Simulation summary

## monoclinic HfO2 (P21/c), Sn on Hf's site next to a vacancy of O, on the O site with 3 Hf neighbours at a mean 2.08 Å, net spin 1 μB at charge +1 and 0 μB at charge 0
HISS results
remark: one charge is never the lowest (negative U); such values missed their lab check
Franck–Condon shift dFC in charge state +1, from the geometry of charge state 0: 1.50 eV
Huang–Rhys factor in charge state +1, starting from the geometry of charge state 0: 57
ħω_eff, charge state q = +1, along the +1/0 configuration coordinate: 23 meV
Franck–Condon shift dFC in charge state 0, from the geometry of charge state +1: 1.48 eV
Huang–Rhys factor in charge state 0, starting from the geometry of charge state +1: 56
ħω_eff, charge state q = 0, along the +1/0 configuration coordinate: 23 meV